Calculated properties

With DFT (LDA), we obtain for a Se dopant on a S site (site 5 of 5) in Zn<sub>4</sub>Cd<sub>4</sub>S<sub>5</sub>Te<sub>3</sub> (P3m1) (site fraction 1/15) a calculated energy of the lowest unoccupied state relative to the highest occupied state of 0.000 eV.
Calculations on a neutral Mg-on-Si antisite (next to 3 Cu and 6 Mg) in MgCuSi (P31m) (27-atom cell, from the pure elements) with DFT-r2SCAN yield an energy of formation of 0.9 eV.